Calculated properties

Compound & Space group & Case & Theory & net magnetization [Bohr magnetons per atom] \\
\hline
Rb3OsS4 & I4/mmm & - & DFT (LDA) & 0.00 \\
CrPSiO & Pmc21 & spins 90° spiral & DFT-HSE06 & 0.00 \\